Computed values

Q: What does HSE06 hybrid DFT give for Cu3AgCl4 (I-42m) (+0.8% biaxial strain parallel to (001))?
A: The cell volume per atom is 21.9 Å³/atom.